formula & space group & method & calculated bandgap [eV] \\
\hline
Sn$_{7}$Mg$_{8}$CAs$_{16}$ & I$\bar{4}$ & HSEsol & 1.24 \\
TiMg$_{4}$N$_{4}$ & P$\bar{1}$ & evGW0 & 3.14 \\